DFT results

| crystal | space group | case | method | result |
|---|---|---|---|---|
| Ni4CuSe8 | F-43m | (001) surface, 4.9 Å film | r²SCAN | mean distance to the closest neighbouring atom 2.333 Å; film thickness measured between the outermost atomic centers 2.887 Å; shortest interatomic distance 2.331 Å |
| tetragonal GaNi₂Sc₃ | P4/mmm, no. 123 | (101)-oriented surface, 12.0-Å-thick slab | r²SCAN | mean distance to the closest neighbouring atom 2.610 Å; film thickness measured between the outermost atomic centers 10.89 Å; shortest interatomic distance 2.449 Å |
| TiVC | I-4m2 | (100) surface, 6.2 Å film | r²SCAN | mean distance to the closest neighbouring atom 2.000 Å; film thickness measured between the outermost atomic centers 4.398 Å; shortest interatomic distance 1.873 Å |
| orthorhombic BaSeS | Cmcm, no. 63 | two-dimensional crystal, number of layers: 2 | HSE06+D3 | mean distance to the closest neighbouring atom 2.568 Å; height difference Δz between the highest and lowest atoms 16.69 Å; avg. interlayer spacing 9.707 Å |
| TiNbCN | I41md | (110) surface, 4.6 Å film | r²SCAN | mean distance to the closest neighbouring atom 2.063 Å; film thickness measured between the outermost atomic centers 3.158 Å; shortest interatomic distance 2.000 Å |
| D0a Pt₃Nb | - | (100)-oriented surface, 6.8-Å-thick slab | r²SCAN | mean distance to the closest neighbouring atom 2.701 Å; film thickness measured between the outermost atomic centers 4.638 Å; shortest interatomic distance 2.671 Å |
| Al₂Rh₃W | - | thin film exposing the (101) face, ~11 Å thick ({301} of the parent tetragonal lattice), outermost Al replaced by Ti | PBEsol | mean distance to the closest neighbouring atom 2.522 Å; height difference Δz between the highest and lowest atoms 10.31 Å; d_NN between a substituted site and the rest of the film 2.425 Å |
| hexagonal Al₃AgY₃Ge₂ | P6̄2m, no. 189 | (101̄0)-oriented surface, 12.1-Å-thick slab | r²SCAN | mean distance to the closest neighbouring atom 2.755 Å; film thickness measured between the outermost atomic centers 10.96 Å; shortest interatomic distance 2.641 Å |
| In₂Hf | - | thin film exposing the (010) face, roughly 14 Å in thickness, outermost In sites occupied by Cd | PBEsol | mean distance to the closest neighbouring atom 2.986 Å; height difference Δz between the highest and lowest atoms 11.66 Å; d_NN between a substituted site and the rest of the film 3.115 Å |
| monoclinic Nb₂S | C2/m, no. 12 | (100)-oriented surface, 6.8-Å-thick slab | r²SCAN | mean distance to the closest neighbouring atom 2.563 Å; film thickness measured between the outermost atomic centers 4.735 Å; shortest interatomic distance 2.517 Å |
| Mg3SSe2 | Cc | (010) surface, 18.6 Å film | HSE06 | mean distance to the closest neighbouring atom 2.467 Å; film thickness measured between the outermost atomic centers 16.85 Å; shortest interatomic distance 2.359 Å |
| Ga₂Au₂ScY | - | thin film exposing the (112̄0) face, roughly 9 Å in thickness, outermost Au sites occupied by Ag | PBEsol | mean distance to the closest neighbouring atom 2.693 Å; height difference Δz between the highest and lowest atoms 6.939 Å; d_NN between a substituted site and the rest of the film 2.582 Å |
| tetragonal IrHf₂ | I4/mmm, no. 139 | (100)-oriented surface, 4.9-Å-thick slab | r²SCAN | mean distance to the closest neighbouring atom 2.731 Å; film thickness measured between the outermost atomic centers 3.183 Å; shortest interatomic distance 2.710 Å |
| orthorhombic potassium silver trifluoride | Pnma, no. 62 | (001)-oriented surface, 12.0-Å-thick slab | r²SCAN | mean distance to the closest neighbouring atom 2.191 Å; film thickness measured between the outermost atomic centers 11.05 Å; shortest interatomic distance 2.019 Å |
| tetragonal Zn₅NiTi₂ | I4/mmm, no. 139 | (100)-oriented surface, 3.8-Å-thick slab | PBEsol | mean distance to the closest neighbouring atom 2.509 Å; film thickness measured between the outermost atomic centers 2.650 Å; shortest interatomic distance 2.425 Å |
| cubic Zn₂NiRh | Fm3̄m, no. 225 | (110)-oriented surface, 4.1-Å-thick slab | r²SCAN | mean distance to the closest neighbouring atom 2.513 Å; film thickness measured between the outermost atomic centers 2.484 Å; shortest interatomic distance 2.511 Å |